DFT results

Q: What does r2SCAN give for orthorhombic Zr<sub>2</sub>HfN<sub>4</sub> (Pnma, no. 62)?
A: The bulk modulus is 212 GPa.

Task: estimate the r2SCAN+rVV10 result for a (111)-oriented monoclinic Cu<sub>2</sub>Te<sub>3</sub> surface (C2/m, no. 12).
Answer: work function 4.83 eV